Computed values

1. monoclinic AuGeP [C2], at 600 K: DFT (r2SCAN) frequency below which heat is carried in 100 nm grains (50%) 60 cm-1, frequency below which heat is carried in 100 nm grains (90%) 94 cm-1